Simulation summary

With PET-MAD-S 1.6 (machine-learned potential), we obtain for BeMg2ZnSeTe3 in Amm2 a bulk modulus K of 45 GPa.